## initially bare α-quartz SiO2(0001), closed by siloxane bridges, then modified (added HF: 0.7 per nm²), recoil ejection of SiF from the surface, kick along the outward normal to the group SiF as a whole, which has 3 Si-O bonds to the surface and whose Si lies 1.52 Å below the highest atom, 1.44 nm² cell at 0 K, one trajectory after a recoil of 23.94 eV
r2SCAN molecular dynamics results
rise of the SiF (at 5.48 fs): 0.53 Å
rise of the SiF (at 11.2 fs): 1.02 Å
rise of the SiF (at 18.69 fs): 1.53 Å
rise of the SiF (at 27.58 fs): 2.04 Å
rise of the SiF (at 36.5 fs): 2.50 Å
rise of the SiF (at 48.49 fs): 3.07 Å

## freestanding Hf0.5Zr0.5O2 membrane with (001) faces and 6 cation layers, derived from the polar oIII polymorph (Pca2_1), polar axis c, Hf and Zr in alternate planes, with 1 × (O replaced by N on the positive face and H⁺ added on the negative face) per 26 Å² cell
PBEsol on r2SCAN+rVV10 geometries results
remark: not checked against measurements; sensitive to the arrangement of H
vacuum level at the polarization's positive face minus that at its negative face: 1.27 eV

## InGaZnO4 with an amorphous structure, O atom (bonded to 2 In and 1 Zn; 3.84 Å from the defect) at an O vacancy holding one H (charge -1; as H on metal; the missing O was bonded to 2 In and 1 Zn; nearest metals In at 1.8 Å, In at 1.9 Å, Zn at 2.2 Å, Ga at 2.8 Å and Ga at 3.0 Å)
r²SCAN results
remark: not checked against measurements; a learned potential made the glass; the structure isn't a minimum in HSE06; it may ionize in a larger cell; metals trap two of the electrons, and in HSE06 such forms are almost never as stable as charge +1; without the cell's charged background, about 0.2 eV higher per unit of positive charge; with the core hole its sign may differ
initial-state O 1s binding-energy shift (relative to its element's mean in the defect-free film): -0.68 eV
initial-state O 1s binding-energy shift (relative to the same atom without the defect): -0.06 eV

## Mo(110)/wz-Al0.67Sc0.33N(0001)/Mo(110) heterostructure under short-circuit conditions, 8 cation planes thick, ordered alloy with zigzag chains of the rarer cation, at -2% biaxial strain, bcc Mo strained to fit the film, abrupt single-domain model
r2SCAN+rVV10 results
remark: not checked against measurements
lower principal strain of the electrode to fit the film (positive if tensile): -6.3 %
higher principal strain of the electrode to fit the film (positive if tensile): 1.6 %

## adsorbed OC(O)CCO on Ir(100)
RPBE//rev-vdW-DF2 results
remark: the same calculation in rev-vdW-DF2 missed its lab check
formation energy (against H2O(g), CH4(g) and H2(g)): 6.03 eV

## amorphous-phase Hf2Si2O5N2, reaction Si-O + HBr → Si-Br + H-O of one molecule with one Si-O bond, at one 1.6 Å bond picked for a low transition state and for a low product, with the attacked Si bonded to 3 O and 1 N, and the leaving O to 1 Si and 1 Hf at an angle of 137° to the bond, with the molecule beside it, before it reacts
r2SCAN+rVV10 results
remark: a learned potential made the glass; other bonds change too
Bader charge of the attacked Si: 3.18 e
Bader charge of the leaving O: -1.48 e
Bader charge of the molecule's Br: -0.18 e
Bader charge of the transferred H: 0.23 e

## germanium, Si–vacancy pair (Va_Ge–Si_Ge), spin state with total moment 1 μB for defect charge -1 and 2 μB for defect charge -2
HSE06 results
remark: the spin is unsure; the pair isn't bound at some charges
mass-weighted displacement ΔQ between the charge states (-1/-2): 3.15 amu^½ Å
largest displacement of an atom between the charge states (-1/-2): 0.17 Å

## In-Ga-Zn oxide (amorphous, 1:4:1 metal atomic ratio), O atom (bonded to 1 In and 2 Ga; 3.84 Å from the defect) at an O vacancy (charge +2; the missing O was bonded to 2 Ga and 1 Zn; nearest metals Ga at 1.9 Å, Zn at 2.1 Å, Ga at 2.6 Å, Ga at 3.4 Å and Ga at 3.4 Å)
HSE06 on r2SCAN geometries results
remark: such values missed their lab check; a learned potential made the glass; includes a lasting rearrangement of the glass; the sign means little, as η is near 1
quadrupole coupling C_Q of ¹⁷O: -2.56 MHz

## hafnon (hafnium silicate), Hf-site Sn, spin state with total moment 0 μB for defect charge 0 and 1 μB for defect charge -1
HISS results
remark: one charge is never the lowest (negative U); such barriers missed their lab check, and real ones can be far lower
classical capture barrier from the configuration-coordinate curves (electron capture at charge 0): 0.07 eV
Marcus capture barrier (electron capture at charge 0): 0.07 eV

## amorphous In-Zn oxide (In:Zn = 2:1), O atom (neighbours Zn at 2.17 Å (which has 5 O), In at 2.27 Å (5 O), In at 2.28 Å (5 O), In at 2.30 Å (5 O), In at 2.31 Å (6 O); 2.33 Å from the defect) at an O vacancy (charge 0; the missing O was bonded to 3 In; nearest metals In at 1.7 Å, In at 2.3 Å, In at 2.5 Å, In at 3.0 Å and In at 3.2 Å)
r2SCAN with a full core hole results
remark: such values missed their lab check; a learned potential made the glass; the structure isn't a minimum in HSE06
shift of the onset of the O K-edge absorption (relative to the same atom without the defect): -0.23 eV
shift of the centroid of the O K-edge absorption (relative to the same atom without the defect): -0.10 eV

## bare (11-20) face of 4H-SiC, surface C atom (bonded to 3 Si, and to Hf of the adsorbate; level with the adsorbate-free surface's top heavy atom) beside intact adsorbed Hf(NMe2)4, θ = 0.93 nm⁻²
PBEsol ΔSCF on r2SCAN+rVV10 geometries results
remark: its lab check passed, but had no case like this; partly dissociated, with a bond stretched by over 18%
core-level C 1s binding energy (from the vacuum level of the adsorbate-free surface, calibrated to one measured line): 288.17 eV
core-level C 1s binding-energy shift (relative to the substrate's own line): 0.07 eV

## gas-phase protolysis Mo(CH2CHCH2)Cp(CO)2 + HBr → MoCpBr(CO)2 + CH3CHCH2
ωB97M-V//ωB97X-D3(BJ) results
Eckart tunneling factor at the highest transition state (100 °C): 1.9
Eckart tunneling factor at the highest transition state (200 °C): 1.5
Eckart tunneling factor at the highest transition state (300 °C): 1.3
Eckart tunneling factor at the highest transition state (400 °C): 1.2

## zinc-blende ZnS in F-43m, interstitial W
HSE06 results
remark: a lower state may be missing; this method missed its lab check
highest stable charge: 3 e
lowest stable charge: -1 e

## additional iridium atom in the amorphous WO3 matrix, in charge state +2, E_F = (E_VBM + E_CBM)/2, averaged over the most favourable site per cell
r2SCAN+rVV10 on r2SCAN geometries results
remark: not checked against measurements; a learned potential made the glass; the glass settled further in some cells; charge or spin leaves the guest in some cells
solution energy (against bulk Ir): -0.02 eV
solution energy (against a free Ir atom): -7.60 eV

## monoclinic HfO2 in P21/c, F on O's site next to Ti on Hf's site, charge 0, spin 1/2, on the O site with 3 Hf at a mean 2.08 Å, about C1 symmetry, nucleus: Hf with 7 O at 2.05 to 2.26 Å, 3.57 Å from the atom with the most spin
PBEsol on HSE06 geometries results
net spin on the atom (in its Voronoi cell): 0.004 electrons

## reaction SiF3-OTi(OH)3 + HF2⁻ (aqueous Si–O cleavage, Ti silicate cluster model), 3 extra explicit H2O, [etchant] = 1 M, associative pathway
ωB97M-V/SMD//B3LYP-D4 results
remark: this method missed its lab check; the metal has fewer neighbors than in many solids, so may react far more easily than its film; the metal may hold too few waters; forms with a further bridge, which can be much lower, were left out
gas-phase electronic part of the Gibbs energy barrier at 25 °C: 67.6 kJ/mol
continuum solvation part of the Gibbs energy barrier at 25 °C: -1.9 kJ/mol
zero-point part of the Gibbs energy barrier at 25 °C: -8.3 kJ/mol
thermal enthalpy part of the Gibbs energy barrier at 25 °C: -4.9 kJ/mol
entropic (-TΔS) part of the Gibbs energy barrier at 25 °C: 9.3 kJ/mol

## In-Ga-Zn oxide (amorphous, 2:3:1 metal atomic ratio), O atom (bonded to 1 In, 1 Ga and 1 Zn; 3.67 Å from the defect) at an O vacancy (charge +2; the missing O was bonded to 1 In and 2 Ga; nearest metals In at 1.9 Å, Ga at 2.5 Å, Ga at 2.6 Å, Ga at 3.0 Å and Ga at 3.3 Å)
r²SCAN results
remark: not checked against measurements; a learned potential made the glass; without the cell's charged background, about 0.2 eV higher per unit of positive charge; with the core hole its sign may differ
initial-state O 1s binding-energy shift (relative to its element's mean in the defect-free film): -0.25 eV
initial-state O 1s binding-energy shift (relative to the same atom without the defect): 0.09 eV

## TiSi2 in Cmcm, Pt migration by the vacancy mechanism, on Si's site, paired with a vacancy of Si, axes a < c < b, rich limits set by the pure elements or spontaneous vacancies, ignoring other compounds
RPBE on r2SCAN geometries results
remark: the same calculation in r2SCAN missed its lab check; diffusion in real samples may be far faster
activation energy of diffusion with equilibrium vacancies (Ti-rich): 1.46 eV
activation energy of diffusion with equilibrium vacancies (Si-rich): 2.15 eV

## F/Mo(100) at a coverage of 5.1 atoms/nm², recoil ejection of MoF from the surface, 7.331 eV outward recoil normal to the surface applied to all of MoF including shared ligands, one trajectory, 9 Mo-Mo and 1 F-Mo bonds to the surface, Mo 1.48 Å below the highest atom, A = 0.79 nm², T = 0 K
r2SCAN molecular dynamics results
gain in potential energy (at 186.34 fs): 6.40 eV
gain in potential energy (at 238.65 fs): 6.62 eV

## sinoite (disilicon dinitride oxide), Si-site Fe, spin state with total moment 4 μB for defect charge 0 and 5 μB for defect charge -1
DD-r2SCAN + one-dimensional multiphonon theory with HSE06 coupling results
remark: from an extrapolated curve; such values missed their lab check badly, and real capture can be far faster
direct multiphonon capture cross-section at 300 K (hole capture at charge -1): 5.2e-15 cm²

## O interstitial near the Al2SiO5/GaN(0001) interface, at 1.3 Å from interface 2 into amorphous Al2SiO5 (GaN (000-1), N face, against Al2SiO5), q = +2: bonded to 2 Al + 1 Si, q = -2: bonded to 3 Al
HISS results
remark: one site in one model; one charge is only metastable; the glass itself may hold the carrier; the defect moves or rebonds away from this site; the same calculation in HSE06 missed its lab check
transition level above valence band of GaN (+2/+1): -0.32 eV

## rhodium silicide in Pnma, vacancy-assisted Mo migration, Rh sublattice, paired with V_Rh, lattice parameters b < a < c, rich limits at the elemental references or the onset of spontaneous vacancy formation, other compounds not considered
PBEsol on r2SCAN geometries results
remark: the same calculation in r2SCAN missed its lab check; an upper bound; diffusion in real samples may be far faster
activation energy of diffusion with equilibrium vacancies (Rh-rich): 5.45 eV
activation energy of diffusion with equilibrium vacancies (Si-rich): 3.68 eV

## amorphous In-Zn oxide (In:Zn = 5:1), O atom (of a hydroxyl; neighbours In at 2.20 Å (which has 6 O), In at 2.23 Å (6 O), In at 2.29 Å (6 O); H at 0.995 Å; 1.0 Å from the defect) at interstitial H (charge +1; as a hydroxyl; nearest metals In at 2.6 Å, In at 2.7 Å, In at 2.7 Å, In at 2.8 Å and In at 3.0 Å), 1 eV broadening, energy scale calibrated to ZnO's measured peak
r2SCAN with a full core hole results
remark: not checked against measurements; a learned potential made the glass
peak cross-section of the O K-edge absorption (1st of 2 peaks): 0.85 Mb
peak cross-section of the O K-edge absorption (2nd of 2 peaks): 1.43 Mb

## As vacancy with 2 added H near the interface of Al2O3 on As-terminated GaAs(001), at a depth of 0.7 Å in GaAs, measured from interface 1 between its upper As-terminated (001) face and Al2O3
TASK results
remark: one site in one model; one charge is only metastable; the same calculation in HSE06 missed its lab check
transition level above valence band of GaAs (0/-1): -0.15 eV